First-principles data

CaFe$_4$Al$_8$ (I4/mmm), neutral Al-site vacancy (10-fold site), 26-atom supercell by DFT (r2SCAN) => avg. 1NN radial relaxation around the defect (+ outward, − inward) -0.040 Å, max. displacement of host atoms 0.163 Å
CdHg$_6$ZnSe$_8$ (P$\bar{4}$2m), neutral Se on the Hg site (site 3 of 3), 32-atom supercell by DFT (r2SCAN) => avg. 1NN radial relaxation around the defect (+ outward, − inward) 0.006 Å, max. displacement of host atoms 0.394 Å
KSrRhH$_6$ (F$\bar{4}$3m), neutral H-site vacancy, 36-atom supercell by DFT (r2SCAN) => avg. 1NN radial relaxation around the defect (+ outward, − inward) 0.014 Å, max. displacement of host atoms 0.058 Å
Sn$_3$Ge$_8$Si (Cm), neutral Ge-site vacancy (site 8 of 8), 36-atom supercell by DFT (r2SCAN) => avg. 1NN radial relaxation around the defect (+ outward, − inward) -0.502 Å, max. displacement of host atoms 2.103 Å
C38-type MnAlGe, neutral Al on the Ge site, 24-atom supercell by DFT (r2SCAN) => avg. 1NN radial relaxation around the defect (+ outward, − inward) -0.003 Å, max. displacement of host atoms 0.037 Å
Sr$_2$FeNbO$_6$ (P2$_1$/c), neutral Sr-site vacancy, 40-atom supercell by DFT-PBEsol (remark: not the ground state) => avg. 1NN radial relaxation around the defect (+ outward, − inward) 0.056 Å, max. displacement of host atoms 0.378 Å
V$_4$AuCuC$_2$ (P$\bar{6}$m2), neutral vanadium-site vacancy (site 1 of 2), 32-atom supercell by DFT (r2SCAN) => avg. 1NN radial relaxation around the defect (+ outward, − inward) 0.043 Å, max. displacement of host atoms 0.141 Å
Sr$_2$Rh$_3$Sn (R$\bar{3}$m), neutral Rh-site vacancy, 24-atom supercell by DFT (r2SCAN) => avg. 1NN radial relaxation around the defect (+ outward, − inward) 0.036 Å, max. displacement of host atoms 0.160 Å